Calculated properties

With phonons alone in r2SCAN, at 300 K, we obtain for monoclinic BaPd2Bi2 (P21/m) an electron mean free path λ at 300 K (r2SCAN) of 5.7 nm.